- wulfenite (lead molybdate) (space group I4₁/a, no. 88): vdW-DF-cx (remark: doubtful: it includes the strain energy of another functional's geometry) formation energy -1.97 eV per atom [lab value: formation enthalpy = -1051.9 kJ/mol (wulfenite, 298.15 K)]